Simulation summary

formula  system  method  remark  result
baddeleyite-type HfO$_{2}$  complex formed by a substitutional Ca impurity at the Hf site and the H interstitial, net magnetization 1 μB (q = -2), 0 μB (q = -3), metastable geometry for q = -2  r2SCAN + one-dimensional multiphonon theory with HSE06 coupling  one charge is never the lowest (negative U); the pair isn't bound at some charges; the host also self-traps holes; from an extrapolated curve; other routes probably dominate; near or past the s-wave limit, so it only shows fast capture; depends on where the coupling is taken; such values missed their lab check badly, and real capture can be far faster  hole trapping cross-section at 300 K, direct multiphonon mechanism, trap charge -3 before capture 6.4e-14 cm²
4H-SiC  complex formed by a Si-on-C antisite and the H interstitial, hexagonal C site, spin moment 1 μB in charge state 0 and 0 μB in charge state -1, metastable in charge state -1  HSE06 + one-dimensional multiphonon theory  one charge is never the lowest (negative U); such values missed their lab check badly, and real capture can be far faster  electron capture cross section by direct multiphonon emission at 300 K for the defect in charge state 0 7.9e-16 cm²; electron capture cross section by direct multiphonon emission at 150 K for the defect in charge state 0 1e-15 cm²; electron capture cross section by direct multiphonon emission at 450 K for the defect in charge state 0 7.8e-16 cm²; direct multiphonon rate coefficient for electron capture at T = 300 K into the defect with initial charge q = 0 1.6e-08 cm³/s; activation energy of the electron capture cross-section near 300 K, charge state 0 0.00 eV